Simulation summary

Compound; Case; Functional; Remark; log10 of the rate constant from the adsorbed state in s⁻¹ at 250 °C
model SiOCH: methylated a-SiO2, 2.8 Si-CH3 nm⁻², 1.4 OH nm⁻²; "reaction OctPO3H2 → C8H18O3P* + H* (by O-H scission, opening one of the surface's Si-O bonds; OctPO3H2 = octylphosphonic acid), 2.90 nm² slab cell, gas phase at 10 Pa"; transition-state theory on rev-vdW-DF2//r²SCAN+rVV10; "this method missed its lab check on sticking probabilities; one patch of a glass that a learned potential made; the slab may have a lower form; with estimated vibrations"; -2.0